Simulation summary

crystal, case, theory, remark, "defect formation energy, q = 0 [eV]"
an interstitial O2 molecule in amorphous In-Zn oxide (In:Zn = 5:1), "at a site beside a void where it rests at charge 0 as a triplet O2 molecule, with O bonded to In at 2.37 Å, In at 2.44 Å, and O bonded to no metal, Fermi level at the conduction band minimum, against O2 gas", r2SCAN, "a learned potential made the glass; not checked against measurements, and a related check on crystals missed; without dispersion; one site in one model", 0.66